First-principles data

| formula | system | functional | remark | E_seg^FS, interstitial solute from bulk WSi2 to the WSi2 fracture surface (negative = bound) [eV] |
|---|---|---|---|---|
| interstitial F at the tetragonal WSi2(110)/Ti-terminated TiN(111) interface | one solute atom per 0.71 nm², matched at 4:9 surface cells, rotated by 0.2°, TiN strained by 1.2% and 0.4% | r2SCAN | not checked against measurements; an idealized interface, with no sites tried inside the TiN; the conductor would break within itself first | -7.11 |